Computed values

crystal, space group, case, method, remark, result, expt.
(100) Ga6PAs5 surface, "C2, no. 5", 17.9 Å film, HSE12, -, computed direct band gap 1.759 eV, -
TeS2, C2, "sheet, 1 layer", sX-LDA, -, computed direct band gap 2.623 eV, -
(11-20) SnGe4S2Se3 surface, "R3m, no. 160", 7.8 Å film, HSE06 hybrid DFT, "doubtful: the cells may differ in a second way, such as a distortion that only some of them made, so their differences needn't come from the stated change", computed direct band gap 1.379 eV, -
CsPO2H2, Pnma, "(100) surface, 12.7 Å film", v2-sregTM, -, computed direct band gap 5.130 eV, -
PtS2 (platinum sulfide), "R-3m, no. 166", "ultrathin sheet, 3 layers", HSEsol, -, computed direct band gap 2.083 eV; hole conductivity effective mass (directional harmonic mean) 0.849 m0, -
(110) β-ZrBaF6 surface, -, 6.3 Å film, HSE06 hybrid DFT, -, computed direct band gap 8.513 eV, -
Mo2WSe4Te2, "Cm, no. 8", "ultrathin sheet, 1 layer", N12-SX, -, computed direct band gap 1.814 eV, -
BaZnO2, Pna21, "(100) surface, 6.3 Å film", DFT (PBEsol), -, computed direct band gap 2.025 eV, -
(001) ordered Mg0.2Cd0.8O surface, "I4/m, no. 87", 9.2 Å film, r²SCAN+D3(BJ), -, computed direct band gap 1.064 eV, -
AgF (silver fluoride), "P6_3/mmc, no. 194", -, HSE12, -, computed direct band gap 2.650 eV, "AgF (Fm-3m): smallest direct gap = 4.63 eV (single crystal, direct transition at zone centre)"
Ta2WMoO11 (tantalum tungsten molybdenum oxide), "R3m, no. 160", -, HSE06 hybrid DFT, -, computed direct band gap 4.181 eV, -
B5PAs3Sb, R3m, "(11-20) surface, 3.4 Å film", HSE06 hybrid DFT, -, computed direct band gap 2.151 eV, -
ZrSn2S6 (zirconium tin sulfide), "P-31m, no. 162", "ultrathin sheet, 1 layer", r²SCAN+D3(BJ), -, computed direct band gap 1.410 eV, -
MgPb2SnSe4 (magnesium lead tin selenide), "C2/m, no. 12", -, HSE12, -, computed direct band gap 1.119 eV, -
Te2Se, "R3m, no. 160", "ultrathin sheet, 2 layers", HSE06+D3(BJ), -, computed direct band gap 0.970 eV; hole conductivity effective mass (directional harmonic mean) 0.741 m0, -
RbSrCl3, Pnma, "(100) surface, 7.9 Å film", r²SCAN+SOC, -, computed direct band gap 5.364 eV, -
(11-20) ordered Ga0.4Al0.6P surface, "R3m, no. 160", 5.8 Å film, HSE06 hybrid DFT, -, computed direct band gap 1.192 eV, -
(11-20) PdCs2TeO6 surface, "P-3m1, no. 164", 9.6 Å film, DFT (PBEsol), -, computed direct band gap 1.751 eV, -
GeSi3, Pmmn, -, DFT-LDA, -, computed direct band gap 0.580 eV, -
CsPb2F5, I4/mmm, "(100) surface, 4.7 Å film", HSE06 hybrid DFT, "doubtful: the cells may differ in a second way, such as a distortion that only some of them made, so their differences needn't come from the stated change", computed direct band gap 5.827 eV, -
Cs2PdTe2 (cesium palladium telluride), "Immm, no. 71", -, HSEsol+SOC, -, computed direct band gap 1.997 eV, -
(11-20) Zn3MgS3Se surface, "P3m1, no. 156", 5.8 Å film, r2SCAN meta-GGA, -, computed direct band gap 3.107 eV, -
(10-10) Zn3SeTe2 surface, "P6_3mc, no. 186", 7.2 Å film, HSE06 hybrid DFT, -, computed direct band gap 2.416 eV, -
Mg6Bi2N (magnesium bismuth nitride), "Fm-3m, no. 225", "(111) face, 10.4 Å film", r2SCAN meta-GGA, doubtful: the gap is so narrow that the bands may be crossed or inverted, computed direct band gap 0.517 eV, -